DFT results

harmonic transition-state theory on optB88-vdW//rev-vdW-DF2 run on reaction Ru(CH3)Cp(CO)* → RuCp(CO)* + CH3* on Ru(0001) (remark: the same calculation in rev-vdW-DF2 missed its lab check on barriers) finished: log10 of the forward rate constant in s⁻¹ at 200 °C = 12.8, log10 of the forward rate constant in s⁻¹ at 300 °C = 12.9, log10 of the forward rate constant in s⁻¹ at 400 °C = 12.9, base-10 logarithm of the per-site reverse rate constant in s⁻¹ at 300 °C and unit coverages = 5.5
harmonic transition-state theory on rev-vdW-DF2 run on the reaction Ni(CH2CHCH2)2* + H* → Ni(CH2CHCH2)* + CH3CHCH2* on Si-terminated NiSi2(111) (remark: this method missed its lab check on barriers; the saddle is only one stage's, and another may be higher; DFT didn't follow the whole path) finished: base-10 logarithm of the per-site forward rate constant in s⁻¹ at 200 °C and unit coverages = 6.2, base-10 logarithm of the per-site forward rate constant in s⁻¹ at 300 °C and unit coverages = 7.5, base-10 logarithm of the per-site forward rate constant in s⁻¹ at 400 °C and unit coverages = 8.5, base-10 logarithm of the per-site reverse rate constant in s⁻¹ at 300 °C and unit coverages = 2.3
harmonic transition-state theory on rev-vdW-DF2 run on reaction Ir(EtCp)(chd)* → Ir(cyclo[CH2CHCHCHCHCH])(EtCp)* + H* on Ir(111), chd: 1,3-cyclohexadiene (remark: this method missed its lab check on barriers) finished: log10 of the forward rate constant in s⁻¹ at 200 °C = 8.6, log10 of the forward rate constant in s⁻¹ at 300 °C = 9.6, log10 of the forward rate constant in s⁻¹ at 400 °C = 10.2, base-10 logarithm of the per-site reverse rate constant in s⁻¹ at 300 °C and unit coverages = -13.9, log10 γ at 300 °C, γ = reaction probability per gas-surface collision = 0.0
harmonic transition-state theory on optB88-vdW//rev-vdW-DF2 run on decomposition of surface-bound CH₃OH to surface-bound CH₃O and hydrogen adatom on Mo(110) (remark: the same calculation in rev-vdW-DF2 missed its lab check on barriers) finished: log10 of the forward rate constant in s⁻¹ at 200 °C = 11.2, log10 of the forward rate constant in s⁻¹ at 300 °C = 11.4, log10 of the forward rate constant in s⁻¹ at 400 °C = 11.6, base-10 logarithm of the per-site reverse rate constant in s⁻¹ at 300 °C and unit coverages = -2.4, log10 γ at 300 °C, γ = reaction probability per gas-surface collision = 0.0